Simulation summary

Within DFT (PBE), a two-dimensional structure of 2H-TaS2 (thickness 1 layer) is found to have a density of states within about 0.2 eV of the Fermi level of 0.737 states/eV per atom.
Within DFT (LDA), a (11-20)-oriented TiCrC2 surface (space group R-3m) (film 5.9 angstroms in thickness) (remark: doubtful) is found to have a density of states within about 0.2 eV of the Fermi level of 0.576 states/eV per atom.
a (11-20)-oriented Si2CGe surface (space group R3m) (film 5.1 angstroms in thickness) was studied in DFT (PBEsol), where its density of states within about 0.2 eV of the Fermi level equals 0.312 states/eV per atom.
Within DFT (LDA), the (11-20) surface of AlCu (space group R-3m) (8.3 Å film) is found to have a density of states within about 0.2 eV of the Fermi level of 0.433 states/eV per atom.